At the PBE0 level, the complex formed by the Hf vacancy and W substituting for Hf in monoclinic HfO2 (remark: W_Hf–v_Hf can rearrange into a lower defect; v_Hf(-4) may not be converged) shows a pairing energy for W_Hf (q = +2) + V_Hf (q = -4) -> (W_Hf–V_Hf) (q = -2) (positive = bound) of 2.53 eV and a pairing energy for W_Hf (q = +1) + V_Hf (q = -4) -> (W_Hf–V_Hf) (q = -3) (positive = bound) of 1.37 eV.
At the HSE06 level, the (100) surface of PbC2O4·2H2O in Pnma (ending in 2 O over PbH2, from the bulk band edges) shows an electron affinity χ of 2.44 eV.
According to r²SCAN+U, the (111) surface of PrVO3 (praseodymium vanadium oxide) in P21/c, No. 14 (top layer 4 O, then O) (remark: 4f moments left out) has a local magnetic moment of the topmost V atoms of 1.40 μB.
At the r²SCAN with HSE06 band edges level, the O vacancy in CaLu2O4 (calcium lutetium oxide) in Pnma, No. 62 (site 4c at 0.49 0.25 0.29, in the growth that favours it most) (remark: further charges may be stable) shows a defect formation energy E^f for a mid-gap Fermi level of -1.10 eV.
At the r²SCAN level, silicon dissolved at low concentration in intermetallic YMg2Cu9 in P63/mmc, No. 194 (remark: it replaces Cu) shows an E_sol at the solubility limit of 0.22 eV and a ΔV on adding the solute of -0.2 Å³ per solute atom.
At the r²SCAN with HSE06 band edges level, Bi vacancy in DyNiBi in F-43m (in the growth that favours it most) shows a defect formation energy E^f for a mid-gap Fermi level of 3.60 eV.
At the r²SCAN level, Na migration by the interstitial mechanism in Al2O3 (corundum, charge +1) (remark: this method missed its lab check) shows an E_mig (within the (0 0 1) plane) of 2.71 eV.
According to r²SCAN with HSE06 band edges, Mg substituting for In in CrVO4-type InPO4 in Cmcm, No. 63 (in the growth that favours it most) (remark: further charges may be stable) has a charge-state +1 formation energy (E_F at the VB maximum) of 2.10 eV, a charge-state 0 formation energy (E_F at the VB maximum) of 1.22 eV and a charge-state -1 formation energy (E_F at the VB maximum) of 2.75 eV.
At the HSE06 level, the (001) surface of K3LiSi4 (potassium lithium silicide) in Pnma, No. 62 (top layer 2 K, then KSi, from the bulk band edges) shows an electron affinity χ of 0.56 eV.
At the r²SCAN level, the (001) surface of Sr2SnGe (strontium tin germanide) in P21/m, No. 11 (top layer Sr, then Ge) shows a work function Φ of 2.13 eV.
At the HSE06 level, the Li interstitial in cubic Dy2O3 (remark: further charges may be stable; 4f levels left out) shows a transition level ε(+/0) measured from the VBM of 5.03 eV and a transition level ε(+/0) measured down from the CBM of 0.45 eV.
At the r²SCAN level, the (100) surface of NbFeP (niobium iron phosphide) in Pnma, No. 62 (top layer half a layer of Nb, then Fe) shows a work function Φ of 3.81 eV.
At the r²SCAN level, weberite-type NbLa3O7 in Pnma, No. 62 shows a hull distance of 0.0 meV atom⁻¹, an energy of cohesion of 7.04 eV atom⁻¹ and a ρ of 6.20 g/cm^3.
At the HSE06 level, a Sr interstitial in Sr5Ge2N6 in C2/c, No. 15 (remark: further charges may be stable) shows a transition level ε(2+/+) measured from the VBM of 2.48 eV, a transition level ε(2+/+) measured down from the CBM of 0.03 eV, a transition level ε(+/0) measured from the VBM of 2.51 eV and a transition level ε(+/0) measured down from the CBM of 0.00 eV.
According to r²SCAN, the (100) surface of TiCaSiO5 in C2/c, No. 15 (top layer O, then O and CaTiSiO, from the bulk band edges) has an electron affinity χ of 3.91 eV.
According to r²SCAN+rVV10 with HSE06 band edges, N substituting for Te in In2Te2Se in Cc, No. 9 (site 4a at 0.15 0.28 0.9) (remark: further charges may be stable) has an emission FWHM at 300 K for electron capture in charge state 0 of 0.31 eV.